Calculated properties

We ran MACE-MPA-0 (machine-learned potential) on LaBiAl2O6 [P-3m1] and found that its formation energy per atom is -2.66 eV atom⁻¹.